Mg-substituted polar orthorhombic Hf0.5Zr0.5O2 with Mg on 3.12% of cation sites and 1.56% of the O sites vacant to compensate it, clamped to the polar phase's (001) plane at +1% biaxial strain, in its own lowest orientation, one quasi-random Zr16Hf15MgO63 cell; HSE06 on r²SCAN+rVV10 geometries (remark: not checked against measurements); energy referenced to the polar Pca21 film -4.4 meV per formula unit
charge-compensated Be-doped tetragonal HfO2 (P42/nmc) with Be on 3.12% of cation sites and vacancies on 1.56% of O sites, clamped to the polar phase's (111) plane at -2% biaxial strain, in its own lowest orientation, one quasi-random Hf31BeO63 cell; PBEsol (remark: the same calculation in r2SCAN+rVV10 missed its lab check; the tetragonal cell is distorted, and is tetragonal only on average); energy referenced to the polar Pca21 film -5.8 meV per formula unit
antipolar orthorhombic (Pbca) ZrO2, clamped to the polar phase's (011) plane at -2% biaxial strain, in its own lowest orientation; PBEsol (remark: not checked against measurements); energy referenced to the polar Pca21 film -14.6 meV per formula unit
oxygen-deficient ZrO2 in the antipolar Pbca phase, with 1.56% of oxygen sites empty and no charge compensation, clamped to the polar phase's (001) plane at -2% biaxial strain, in its own lowest orientation, Zr32O63 cell; r²SCAN (remark: not checked against measurements); energy referenced to the polar Pca21 film -38.0 meV per formula unit
charge-compensated Sr-doped tetragonal Hf0.5Zr0.5O2 (P42/nmc) with Sr on 3.12% of cation sites and vacancies on 1.56% of O sites, clamped to the polar phase's (001) plane at 0% biaxial strain, in its own lowest orientation, one quasi-random Zr16Hf15SrO63 cell; r²SCAN (remark: the same calculation in r2SCAN+rVV10 missed its lab check; the tetragonal cell is distorted, and is tetragonal only on average); energy referenced to the polar Pca21 film 39.5 meV per formula unit
Sn-doped tetragonal HfO2 (P42/nmc) with 6.25% of the cation sites substituted, clamped to the polar phase's (111) plane at +2% biaxial strain, in its own lowest orientation, one quasi-random Hf30Sn2O64 cell; PBEsol (remark: the same calculation in r2SCAN+rVV10 missed its lab check; the tetragonal cell is distorted, and is tetragonal only on average); energy referenced to the polar Pca21 film 40.3 meV per formula unit
charge-compensated Ba-doped tetragonal Hf0.5Zr0.5O2 (P42/nmc) with Ba on 3.12% of cation sites and vacancies on 1.56% of O sites, clamped to the polar phase's (111) plane at 0% biaxial strain, in its own lowest orientation, one quasi-random Zr16Hf15BaO63 cell; r²SCAN+rVV10 (remark: this method missed its lab check; the tetragonal cell is distorted, and is tetragonal only on average); energy referenced to the polar Pca21 film 42.1 meV per formula unit
monoclinic (P21/c) ZrO2 with La on 6.25% of the cation sites and compensating vacancies on 1.56% of the O sites, clamped to the polar phase's (111) plane at 0% biaxial strain, in its own lowest orientation, one quasi-random Zr30La2O63 cell; LDA (remark: not checked against measurements; the monoclinic phase is strongly distorted); energy referenced to the polar Pca21 film 59.0 meV per formula unit
tetragonal (P42/nmc) ZrO2 with uncompensated vacancies on 3.12% of the O sites, clamped to the polar phase's (001) plane at -2% biaxial strain, in its own lowest orientation, Zr32O62 cell; r²SCAN+rVV10 (remark: this method missed its lab check); energy referenced to the polar Pca21 film 5.8 meV per formula unit
antipolar orthorhombic Pbca Hf0.5Zr0.5O2, clamped to the polar phase's (101) plane at +2% biaxial strain, in its own lowest orientation, one quasi-random Hf16Zr16O64 cell; r²SCAN (remark: not checked against measurements); energy referenced to the polar Pca21 film -2.8 meV per formula unit
charge-compensated Mg-doped tetragonal Hf0.5Zr0.5O2 (P42/nmc) with Mg on 6.25% of cation sites and vacancies on 3.12% of O sites, clamped to the polar phase's (001) plane at 0% biaxial strain, in its own lowest orientation, one quasi-random Hf15Zr15Mg2O62 cell; HSE06 on r²SCAN+rVV10 geometries (remark: the same calculation in r2SCAN+rVV10 missed its lab check); energy referenced to the polar Pca21 film 10.2 meV per formula unit
Hf0.5Zr0.5O2 in the tetragonal P42/nmc phase with 6.25% lanthanum and 6.25% tantalum substitution on the cation sublattice, clamped to the polar phase's (001) plane at 0% biaxial strain, in its own lowest orientation, one quasi-random Hf14Zr14La2Ta2O64 cell; PBEsol (remark: the same calculation in r2SCAN+rVV10 missed its lab check; the tetragonal cell is distorted, and is tetragonal only on average); energy referenced to the polar Pca21 film 28.7 meV per formula unit